| formula | symmetry | system | method | result |
|---|---|---|---|---|
| Ge7Sn | P3m1 | +1.5% isotropic strain within the (0001) plane | SevenNet-l3i5 (machine-learned potential) | E_strain 3.097 meV/atom; average in-plane stress (tensile positive) 1.286 GPa |
| BaSrCuO3 | Imm2 | biaxially strained by +2% in the (001) plane, cell otherwise fixed | PBE | E_strain 6.798 meV/atom; average in-plane stress (tensile positive) 3.357 GPa |
| Hf2Zr2C3N | R-3m | +0.5% isotropic strain within the (0001) plane | PET-OMat-S (machine-learned potential) | E_strain 0.986 meV/atom; average in-plane stress (tensile positive) 2.467 GPa |
| Ga4N2PAs | P3m1 | +1.5% [0001] uniaxial strain | MACE-MPA-0 (machine-learned potential) | E_strain 1.467 meV/atom; stress along the uniaxial loading direction (positive for tension) 1.870 GPa |
| Ta3WMo2 | Amm2 | uniaxially strained by -2.25% along [010], zero transverse strain | EAM (force field) | E_strain 10.32 meV/atom; stress along the uniaxial loading direction (positive for tension) -8.973 GPa |
| SiSn | Pmma | uniaxially strained by -3% along [010], zero transverse strain | GFN1-xTB (tight binding) | E_strain 8.545 meV/atom; stress along the uniaxial loading direction (positive for tension) -3.380 GPa |
| In2GaN3 | P3m1 | +4.5% shear strain between [1-100] and [0001] | PET-MAD-S 1.6 (machine-learned potential) | E_strain 4.930 meV/atom; shear stress σs 2.459 GPa |
| zincblende gallium(III) arsenide | F-43m | biaxially strained by +2% in the (110) plane, cell otherwise fixed | PBE | E_strain 8.459 meV/atom; average in-plane stress (tensile positive) 2.742 GPa |